Computed values

r²SCAN on HSE06 geometries predicts that Ti on Sn's site in rutile SnO2 (P42/mnm) (charge +1, spin 1/2, about C2v symmetry, nucleus: Sn with 6 O at 2.02 to 2.20 Å, 2.2 Å from the atom with the most spin, mean of 2 alike) (remark: the isotropic part lacks core polarization) has an isotropic ¹¹⁹Sn hyperfine coupling a of 127 MHz and an axial ¹¹⁹Sn hyperfine coupling b (A∥ = a + 2b) of 5.57 MHz.
r²SCAN on HSE06 geometries gives the (Fe(i)–Sn(Si)) defect complex in Si (charge +1, spin 3/2, about C2v symmetry, nucleus: Sn with 4 Si at 2.53 to 2.61 Å and 1 Fe at 2.76 Å, part of the defect, 2.76 Å from the atom with the most spin) (remark: the isotropic part lacks core polarization) an isotropic ¹¹⁹Sn hyperfine coupling a of -37.1 MHz and an axial ¹¹⁹Sn hyperfine coupling b (A∥ = a + 2b) of -30.9 MHz.